Q: What does vdW-DF-cx give for anti-Th3P4-type Bi3La4?
A: The density of states within about 0.4 eV of the Fermi level is 0.949 states/eV per atom.

Task: estimate the PBE0@PBE result for Hf2LaNaSe6 (space group Amm2, no. 38).
Answer: theoretical smallest direct gap 2.383 eV

Task: estimate the PET-OMat-S (machine-learned potential) result for SnCdGe2As4 (space group Cm).
Answer: shear modulus (Hill average) 7.89 GPa and Young's modulus (Hill average) 21.52 GPa

Q: What does rev-vdW-DF2 give for Sn2CGe (space group P-4m2, no. 115)?
A: The density of states within about 0.2 eV of the Fermi level is 0.147 states/eV per atom.